When a pair made of Al-site Zr and Al-site Zr (ZrAl–ZrAl) in α-Al₂O₃ [R3̄c] (charge +1, spin 1/2, about D3 symmetry, nucleus: Al with 6 O at 1.81 to 2.00 Å, 2.93 Å from the atom with the most spin, mean of 6 alike) is calculated with DD-PBE0 on HSE06 geometries, the quadrupole coupling eQVzz/h of ²⁷Al is 2.59 MHz and the net spin on the atom (in its Voronoi cell) is 0.001 electrons.
We ran HSE06 on a pair made of Al-site B and Al-site Si (BAl–SiAl) in wurtzite AlN [P6₃mc] (charge 0, spin 1/2, about C1 symmetry, nucleus: Al with 4 N at 1.88 to 1.95 Å, 3.21 Å from the atom with the most spin) and found that its quadrupole coupling eQVzz/h of ²⁷Al is -4.27 MHz, its field-gradient asymmetry η is 0.85, its net spin on the atom (in its Voronoi cell) is 0.022 electrons, its net s spin on the atom (in its PAW sphere) is 0.009 electrons, its net p spin on the atom (in its PAW sphere) is 0.007 electrons and its net d spin on the atom (in its PAW sphere) is 0.001 electrons.